Calculated properties

Calculations on the band of the antisymmetric stretch of H bonded to Mo and Si (mixed with the symmetric stretch of H bonded to Mo and Si; 2 modes per cell) at the reacting site after the step SiH3(NiPr2) → SiH3* + NiPr2* on Mo(110) with no preadsorbed species (1.1 nm² surface cell) with r²SCAN+rVV10 (remark: such values missed their lab check in r2SCAN+rVV10; the product may have lower forms) yield a harmonic wavenumber of the band's lowest mode of 1028 cm-1 and a harmonic wavenumber of the band's highest mode of 1034 cm-1.
Calculations on gaseous WH2F2 (name: difluorodihydridotungsten) with binary-encounter-Bethe (BEB) theory on G0W0 levels//ωB97X-D3(BJ) (remark: not checked against measurements; a ground state's spin is unsure) yield an electron-impact ionization rate coefficient (Maxwellian electrons, kT = 2 eV) of 2.2e-16 m³/s, an electron-impact ionization rate coefficient (Maxwellian electrons, kT = 3 eV) of 1.6e-15 m³/s, an electron-impact ionization rate coefficient (Maxwellian electrons, kT = 5 eV) of 1e-14 m³/s and an electron-impact ionization rate coefficient (Maxwellian electrons, kT = 10 eV) of 5.4e-14 m³/s.
With r²SCAN with HSE06 band edges, we obtain for the point defect Ag$_\text{Al}$ in Al$_{3}$YN$_{4}$ (Cm, #8) (chemically ordered alloy, 2a site, 4 N neighbors, mean bond length 1.96 Å) (remark: less sure for a partly filled d or f shell; a charge may not be stable; an unsure finite-size correction; the carriers may be the host's own; the host's gap may be too narrow) a transition level above valence band (+4/+3) of 0.23 eV and a transition level below conduction band (+4/+3) of 3.48 eV.
Calculations on CH3OH adsorbed on Ir(211) precovered with 1.6 acac per nm² (1.82 nm² cell, acac: acetylacetonate) with optB88-vdW//rev-vdW-DF2 (remark: the same calculation in rev-vdW-DF2 missed its lab check on clean surfaces; the layer has a lower arrangement that the search missed; the search may have missed a lower arrangement of the layer; the clean surface's cell may differ in width) yield a change in adsorption energy from the clean surface (positive if weaker) of -0.18 eV.
Calculations on gaseous Fe(dmbd) (name: (2,3-dimethylbutadiene)iron) with G0W0@ωB97X-D3(BJ)//ωB97X-D3(BJ) (remark: not checked against measurements) yield a binding energy of occupied level 13 (counted from the highest, with levels of like energy grouped) of 12.2 eV, a binding energy of occupied level 14 (counted from the highest, with levels of like energy grouped) of 12.3 eV, a binding energy of occupied level 15 (counted from the highest, with levels of like energy grouped) of 12.3 eV, a binding energy of occupied level 16 (counted from the highest, with levels of like energy grouped) of 13.2 eV, a binding energy of occupied level 17 (counted from the highest, with levels of like energy grouped) of 13.3 eV and a binding energy of occupied level 18 (counted from the highest, with levels of like energy grouped) of 13.3 eV.
Calculations on a Zn atom (bonded to 5 O; 2.50 Å from the defect) at interstitial H (charge -1; as a hydroxyl; nearest metals In at 2.5 Å, In at 2.5 Å, Zn at 2.5 Å, In at 2.6 Å and In at 2.7 Å) in amorphous In-Ga-Zn oxide (In:Ga:Zn = 5:1:3) with r2SCAN (remark: not checked against measurements; a learned potential made the glass; it may ionize in a larger cell; metals trap two of the electrons, and in HSE06 such forms are almost never as stable as charge +1; includes a lasting rearrangement of the glass; without the cell's charged background, about 0.2 eV higher per unit of positive charge; with the core hole its sign may differ) yield an initial-state Zn 1s binding-energy shift (relative to its element's mean in the defect-free film) of 0.02 eV and an initial-state Zn 1s binding-energy shift (relative to the same atom without the defect) of 0.01 eV.
With RPBE//rev-vdW-DF2, we obtain for CO$_{2}$(ads) on CO-precovered Rh(211) with a CO areal density of 5.6 × 10^14 cm⁻² (supercell area of 1.07 nm²) (remark: the same calculation in rev-vdW-DF2 missed its lab check on clean surfaces) an adsorption energy (negative if bound) of 0.10 eV.
Calculations on the gas-phase abstraction pathway from Ta(CH$_{3}$)$_{3}$Cl$_{2}$ + F to Ta(CH$_{2}$)(CH$_{3}$)$_{2}$Cl$_{2}$ + HF with ωB97M-V//ωB97X-D3(BJ) (remark: this method missed its lab check on transition metals' reaction enthalpies) yield a reaction enthalpy at 298 K of -153.7 kJ/mol, a Gibbs energy of reaction at 100 °C and 1 bar of -165.7 kJ/mol, a Gibbs energy of reaction at 200 °C and 1 bar of -169.1 kJ/mol, a Gibbs energy of reaction at 300 °C and 1 bar of -172.6 kJ/mol and a Gibbs energy of reaction at 400 °C and 1 bar of -176.1 kJ/mol.
Calculations on the aqueous conversion of [Ti(C6H4O2)2(OH)(H2O)]⁻ (distorted octahedral, singlet, ligand bound by 4 phenolic O) to [Ti(C6H4O2)(C6H5O2)(OH)2(H2O)]⁻ (octahedral, singlet, ligand bound by 3 phenolic O, protonated at phenolic O) (balanced by liquid water; ligand, in any protonation state: catecholate) with LC-ωPBE-D3(BJ)/SMD//B3LYP-D4 with no outer waters (remark: not checked against measurements) yield a standard Gibbs energy change at 25 °C of 13.5 kJ/mol.
Calculations on Sn on Ga's site with added F near the interface of amorphous HfO2 on amorphous InGaZnO4 (1.1 Å into the amorphous InGaZnO4 from interface 1) with r2SCAN (remark: one site in one model; shallow levels aren't counted; the passivant doesn't stay bonded at the defect; includes a wider rearrangement of the stack) yield a stable charge with the Fermi level at the VBM of amorphous InGaZnO4 of 2 e and a stable charge with the Fermi level at the CBM of amorphous InGaZnO4 of 0.00 e.
Calculations on the aqueous cleavage of the Si-C bond of Si(OH)2-CH2 in the ring Si(OH)2CH2(SiH2CH2) (a cluster model of SiC or SiCO) by acid hydrolysis with H3O⁺ (3 further explicit waters, etchant at 1 mol/L, direct path with no adduct) with LC-ωPBE-D3(BJ)/SMD//B3LYP-D4 (remark: this method missed its lab check; probably too high, as the hydronium must stay beside the bond) yield a Gibbs energy barrier at 25 °C (largest rise from the reactants or any minimum reached first) of 117.2 kJ/mol and a log10 of the Eyring rate per bond in s⁻¹ (25 °C, 1 mol/L of etchant) of -7.7.
With rev-vdW-DF2//r²SCAN+rVV10, we obtain for pyridine adsorbed on GaN(10-10), with one OH on each top Ga and one H on each top N (molecular adsorption, coverage 1.01 nm⁻²) (remark: not checked against measurements) an adsorption energy (negative if bound) of -0.61 eV.
Calculations on an O atom (bonded to 2 In and 2 Zn; 3.80 Å from the defect) at interstitial H (charge -1; as a hydroxyl; nearest metals Zn at 2.3 Å, In at 2.5 Å, Zn at 2.5 Å, Zn at 2.7 Å and In at 3.0 Å) in amorphous In-Zn mixed oxide with a molar In-to-Zn ratio of 1:1 with r2SCAN (remark: such values missed their lab check; a learned potential made the glass; it may ionize in a larger cell; metals trap two of the electrons, and in HSE06 such forms are almost never as stable as charge +1; includes a lasting rearrangement of the glass) yield a quadrupole coupling C_Q of ¹⁷O of 2.16 MHz and a field-gradient asymmetry η of 0.64.
Calculations on a Ga atom (with a share of the trapped electrons; neighbours O at 1.86, 1.95 and 1.98 Å; nearest metal In at 2.62 Å; 1.84 Å from the defect) at an O vacancy holding one H (charge -1; as H on metal; the missing O was bonded to 3 In and 1 Ga; nearest metals Ga at 1.8 Å, In at 2.2 Å, In at 2.4 Å, In at 2.5 Å and Ga at 3.4 Å) in amorphous InGaZnO_x (In/Ga/Zn molar ratio 2/1/2) with r2SCAN (remark: not checked against measurements; a learned potential made the glass; it may ionize in a larger cell; metals trap two of the electrons, and in HSE06 such forms are almost never as stable as charge +1; without the cell's charged background, about 0.2 eV higher per unit of positive charge; with the core hole its sign may differ) yield an initial-state Ga 1s binding-energy shift (relative to its element's mean in the defect-free film) of 0.34 eV and an initial-state Ga 1s binding-energy shift (relative to the same atom without the defect) of 0.22 eV.
With r2SCAN, we obtain for one additional Ar atom incorporated in an amorphous Ta$_{4}$N$_{5}$ matrix (energetically preferred site, mean of the cells) (remark: a most stable site has a host atom moved to another place, and a lower one may have been missed; a learned potential made the glass) a distance from Ar to the nearest host atom of 2.58 Å and a coordination number of Ar of 9.
With PBE0-D3(BJ)//ωB97X-D3(BJ), we obtain for the exit-channel complex of the protolysis Rh(CH$_{2}$CHCH$_{2}$)$_{3}$(g) + HBr(g) → Rh(CH$_{2}$CHCH$_{2}$)$_{2}$Br(g) + CH$_{3}$CHCH$_{2}$(g) (2S+1 = 1) (remark: not checked against measurements) an enthalpy at 298 K relative to the separated reactants of -123.1 kJ/mol.